{"compound": "Ge2Ga2Te5", "space_group": "P-3m1", "system": "+2.4% biaxial strain in the (0001) plane", "method": "r2SCAN+rVV10", "mean in-plane normal stress in the tension-positive convention [GPa]": 2.075}
{"compound": "hcp Os", "method": "DFT (PBE)", "bulk modulus B_0 [GPa]": 417, "measured": "bulk modulus = 372.65 GPa (298 K)"}
{"compound": "empressite (AgTe)", "system": "-2.4% biaxial strain in the (001) plane", "method": "DFT (PBE)", "directionally averaged hole effective mass (harmonic mean) [m₀]": 0.516, "ΔE vs. the undeformed cell [meV per atom]": 5.685, "mean in-plane normal stress in the tension-positive convention [GPa]": -1.388}
{"compound": "AgRh3B4", "space_group": "Pmm2", "system": "+0.5% uniaxial strain along [001]", "method": "PET-OMAD-S (machine-learned potential)", "remark": "doubtful: it relaxed to a cell whose proportions differ from the given one's by over 8%", "volume [Å³ per atom]": 10.3}
{"compound": "Sc2YN3", "space_group": "Immm", "method": "DFT (PBEsol)", "G_VRH [GPa]": 145.7, "Hill Young's modulus E_H [GPa]": 349.9, "ν_VRH": 0.201, "polycrystalline longitudinal elastic wave velocity v_l [km/s]": 8.822, "polycrystalline transverse sound velocity [km/s]": 5.397, "Debye temperature derived from elastic moduli [K]": 770.2}
{"compound": "CuAlO2", "space_group": "R3m", "method": "DFT (PBEsol)", "frequency of the lowest Γ-point optical mode (negative values denote imaginary frequencies) [cm^-1]": 57.58}
{"compound": "GaIn3As2Sb2", "space_group": "P-4m2", "method": "DFT (PBE)", "volume [Å³ per atom]": 31.4}
{"compound": "TiZrO4", "space_group": "I-4m2", "system": "-1% biaxial strain in the (001) plane", "method": "DFT (PBEsol)", "ΔE vs. the undeformed cell [meV per atom]": 2.129, "mean in-plane normal stress in the tension-positive convention [GPa]": -2.610}